Simulation summary

* Rb₂TlCO₃F (P2₁/m, No. 11): optB86b-vdW (remark: doubtful: it includes the strain energy of another functional's geometry) mixing enthalpy with respect to P63/m Tl₃CO₃F and P63/m Rb₃CO₃F -13.37 meV atom⁻¹